We ran r²SCAN on a Si dangling bond (backed by three Si, a centre of the Pb family) near the interface of SiO2/Si(001) (0.9 Å into the Si from interface 1, total charge -1, reaction: Si-H + H in a bond of the channel → bare Si + H2) (remark: one path at one site in one model; the bonds that change differ from those named; the reactants have a lower arrangement; the same calculation in HSE06 missed its lab check) and found that its energy of the initial state relative to the neutral dangling bond alone, H2 in the gas and an electron at the conduction edge of Si is 0.19 eV.